Calculated properties

* ZrTeS4 (C2/m): MS-B86bl (remark: doubtful) mean electron mass 0.29 m_e
* Sc2Sb2Se3Te3 (Cm): r2SCAN+D3(BJ) mean electron mass 0.45 m_e
* Ba2Ge2As3P (C2): r2SCAN meta-GGA (remark: doubtful) mean electron mass 0.34 m_e
* Gd2Ge2O7 (C2/m): HSEsol mean electron mass 0.42 m_e